polar orthorhombic (Pca21) HfO2 with Gd on 12.5% of the cation sites and Ta on 12.5% of the cation sites, stress-free, one quasi-random Hf24Gd4Ta4O64 cell, single domain, axis 1 the long one and 3 along the polarization as counted from fluorite by hybrid DFT (HSE06) (remark: not checked against measurements) => elastic constant C44 90 GPa, elastic constant C55 74 GPa, elastic constant C66 120 GPa
Hf₀.₅Zr₀.₅O₂:Ce (Pca2₁, Ce on 25% of cation sites), 0 GPa, Hf₁₂Zr₁₂Ce₈O₆₄ quasirandom supercell, single configuration, single domain, 1-axis on the long axis, 3-axis on the polarization vector as defined from cubic fluorite by DFT (r2SCAN) (remark: not checked against measurements) => elastic constant C44 75 GPa, elastic constant C55 65 GPa, elastic constant C66 95 GPa
orthorhombic Pca2_1 ZrO₂ with Al and Gd on 6.25% and 6.25% of the cation sites and compensating V_O on 3.12% of the O sites, 0 GPa, Zr₂₈Al₂Gd₂O₆₂ quasirandom supercell, single configuration, single domain, 1-axis on the long axis, 3-axis on the polarization vector as defined from cubic fluorite by hybrid DFT (HSE06) (remark: not checked against measurements; a more distorted form of the stress-free polar phase is lower) => elastic constant C44 73 GPa, elastic constant C55 41 GPa, elastic constant C66 90 GPa
polar orthorhombic (Pca21) HfO2 with uncompensated vacancies on 1.56% of the O sites, (001) film at 0% biaxial strain, Hf32O63 cell, single domain, axis 1 the long one and 3 along the polarization as counted from fluorite by DFT-LDA (remark: not checked against measurements) => elastic constant C44 96 GPa, elastic constant C55 102 GPa, elastic constant C66 144 GPa
polar orthorhombic (Pca21) HfO₂ with Sc on 12.5% of the cation sites and Ta on 12.5% of the cation sites, 0 GPa, Hf₂₄Sc₄Ta₄O₆₄ quasirandom supercell, single configuration, single domain, 1-axis on the long axis, 3-axis on the polarization vector as defined from cubic fluorite by r2SCAN+rVV10 (remark: not checked against measurements) => elastic constant C44 95 GPa, elastic constant C55 95 GPa, elastic constant C66 137 GPa
N-doped Pca2₁ HfO₂ with N substituting on 3.12% of the anion sublattice and compensating O vacancies on 1.56% of O sites, cell and ions relaxed to zero stress, Hf₃₂O₆₁N₂ cell, single-domain state, 1 along the long axis, 3 along P measured from the fluorite phase by DFT (PBEsol) (remark: not checked against measurements) => elastic constant C44 86 GPa, elastic constant C55 88 GPa, elastic constant C66 123 GPa
polar orthorhombic (Pca21) HfO2 with Eu on 12.5% of the cation sites and compensating vacancies on 3.12% of the O sites, stress-free, one quasi-random Hf28Eu4O62 cell, single domain, axis 1 the long one and 3 along the polarization as counted from fluorite by hybrid DFT (HSE06) (remark: not checked against measurements) => elastic constant C44 80 GPa, elastic constant C55 58 GPa, elastic constant C66 101 GPa
polar o-Hf₀.₅Zr₀.₅O₂ with 6.25% of the cations replaced by Sb and 1.56% of the O sites left vacant as compensation, 0 GPa, Hf₁₅Zr₁₅Sb₂O₆₃ quasirandom supercell, single configuration, single domain, 1-axis on the long axis, 3-axis on the polarization vector as defined from cubic fluorite by hybrid DFT (HSE06) (remark: not checked against measurements) => elastic constant C44 89 GPa, elastic constant C55 80 GPa, elastic constant C66 114 GPa
polar o-ZrO₂ with 3.12% of the cations replaced by Ba and 1.56% of the O sites left vacant as compensation, (001) film with εxx = εyy = -3% in the film plane, one quasirandom Zr₃₁BaO₆₃ supercell, monodomain, index 1 for the long axis, index 3 for the polarization direction relative to fluorite by DFT-LDA (remark: not checked against measurements) => elastic constant C44 87 GPa, elastic constant C55 97 GPa, elastic constant C66 138 GPa
polar o-Hf₀.₅Zr₀.₅O₂ with 12.5% of the cations replaced by Sc and 3.12% of the O sites left vacant as compensation, (001) film with εxx = εyy = -2% in the film plane, one quasirandom Hf₁₄Zr₁₄Sc₄O₆₂ supercell, monodomain, index 1 for the long axis, index 3 for the polarization direction relative to fluorite by r2SCAN+rVV10 (remark: not checked against measurements; the polar phase is strongly distorted) => elastic constant C44 68 GPa, elastic constant C55 62 GPa, elastic constant C66 106 GPa
polar orthorhombic (Pca21) Hf0.5Zr0.5O2 with La on 3.12% of the cation sites, Al on 3.12% of the cation sites and compensating vacancies on 1.56% of the O sites, stress-free, one quasi-random Hf15Zr15LaAlO63 cell, single domain, axis 1 the long one and 3 along the polarization as counted from fluorite by DFT (PBEsol) (remark: not checked against measurements) => elastic constant C44 83 GPa, elastic constant C55 82 GPa, elastic constant C66 114 GPa
polar orthorhombic (Pca21) ZrO2 with Ga on 6.25% of the cation sites and compensating vacancies on 1.56% of the O sites, (001) film at -2% biaxial strain, one quasi-random Zr30Ga2O63 cell, single domain, axis 1 the long one and 3 along the polarization as counted from fluorite by DFT-LDA (remark: not checked against measurements) => elastic constant C44 71 GPa, elastic constant C55 73 GPa, elastic constant C66 121 GPa